Calculated properties

r2SCAN run on monoclinic CoTeO4 (P2_1/c) finished: net moment = 0.00 μB/atom
HSE03 run on cubic VO, +3% isotropic strain within the (110) plane finished: net moment = 0.00 μB/atom
PBEsol run on trigonal CrRu4NbN6 (P-3m1) finished: net moment = 0.10 μB/atom
LDA run on rhombohedral CoNi2Al (R-3m), constrained to the CoCu2Al lattice finished: net moment = 0.55 μB/atom
LDA run on tetragonal Cu2CoSiS4 (I-42m), P = 10 GPa finished: net moment = 0.00 μB/atom
PBE run on cementite (Fe3C), +1% strain applied along the [001] axis finished: net moment = 1.42 μB/atom; vs experiment: unstrained Fe3C (cementite, Pnma): saturation moment per atom 1.2 μB (291 K, average per Fe atom at 18 C)
r2SCAN run on tetragonal TiVO4 (I4_1md), +2.25% isotropic strain within the (001) plane finished: net moment = 0.17 μB/atom
PBE run on hexagonal KCo2Hg9 (P6/mmm), -2% strain applied along the [1-100] axis finished: net moment = 0.20 μB/atom
PBEsol run on hexagonal EuCo2Al9 (P6/mmm), P = 10 GPa finished: net moment = 0.58 μB/atom
LDA+U run on orthorhombic MnSeO4 (Cmcm) finished: net moment = 0.83 μB/atom
PBE run on Sr3Ru2SnO9 (P4/mmm), +2% biaxial strain in the (110) plane finished: net moment = 0.28 μB/atom
LDA run on tetragonal HfVN2 (P4/mmm), uniaxial ε_[100] = -3.6%, ε⊥ = 0 (remark: not the ground state) finished: net moment = 0.00 μB/atom
SCAN run on ErGa2 (P6/mmm), +0.5% biaxial strain in the (10-10) plane finished: net moment = 0.97 μB/atom
AM05 run on MnFe2Ni3 (P2/m), -2.25% biaxial strain in the (001) plane, other dimensions held finished: net moment = 1.30 μB/atom
SCAN run on trigonal CrPtTe4 (P-3m1) finished: net moment = 0.46 μB/atom
PBE run on tetragonal Pb2TiMnO6 (P4/mmm), +2% biaxial strain in (001), no Poisson relaxation finished: net moment = 0.30 μB/atom
r2SCAN run on trigonal NbZrTiO6 (P3m1) finished: net moment = 0.11 μB/atom
LDA run on RuNiCu2 (Cm), +2% biaxial strain in the (100) plane finished: net moment = 0.03 μB/atom
PBE+D2 run on trigonal VAsCl (P3m1) finished: net moment = 0.07 μB/atom
r2SCAN run on orthorhombic VSi4C5 (Imm2), constrained to the NbSi4C5 lattice finished: net moment = 0.10 μB/atom
HSE06 run on ordered TiCl1.5Br1.5, sheet, in-plane strain: +1%, biaxial finished: net moment = 0.25 μB/atom
PBE+D3(BJ) run on ReWS4 (P-6m2), on the lattice of TaWS4 finished: net moment = 0.09 μB/atom
PBEsol run on Fe6PtAu (P4/mmm), +1.5% uniaxial strain along [110] finished: net moment = 2.02 μB/atom
HSEsol run on HfMoSe2Te2, sheet (remark: doubtful: differences from other cells or methods may come from unequal k-meshes, smearings or other settings) finished: net moment = 0.29 μB/atom